Computed values

KAlH$_2$ (Cmcm)
functional: evGW0@r²SCAN
calculated minimum direct energy gap: 2.572 eV

In$_3$AlN$_2$As$_2$ (Cm)
functional: PET-OMat-S (machine-learned potential)
remark: without LO-TO splitting
highest Γ-point phonon frequency: 570 1/cm

Hf$_4$GaPC$_2$ (P-6m2)
functional: PET-MAD-S 1.6 (machine-learned potential)
cell volume per atom: 15.6 Å3/atom

InAl$_3$P$_3$As (Pmm2), (001)-plane biaxial strain: +1.5%, cell clamped out of plane
functional: DFT (PBEsol)
lowest q = 0 optical phonon frequency ν$_{opt}$ (minus sign if imaginary): 71.76 1/cm
mean clamped-ion dielectric constant: 9.346
long-wavelength index of refraction (isotropic average): 3.057